Calculated properties

pristine NiSi(010) in the Pnma setting with b as the smallest lattice parameter, surface Ni atom (bonded to 3 Si, and to N of the adsorbate; level with the adsorbate-free surface's top heavy atom) beside reacted NO (split into N (on Ni and Si) and O (on Si)), adsorbed at a surface density of 0.89 × 10¹⁴ per cm² / PBEsol ΔSCF on r²SCAN+rVV10 geometries (remark: its lab check passed, but had no case like this; the thin slab distorts; the surface is metastable, as it has a lower form; other products may be lower) / core-level Ni 2p3/2 binding-energy shift (relative to the substrate's own line): -1.06 eV